{"formula": "HfSnGeSiO8", "sg": "P-1", "xc": "DFT-r2SCAN", "remark": "doubtful: it includes the strain energy of another functional's geometry", "energy of mixing from Sn2GeSiO8 and Hf2GeSiO8 in the C2/m structure [meV/atom]": 8.638}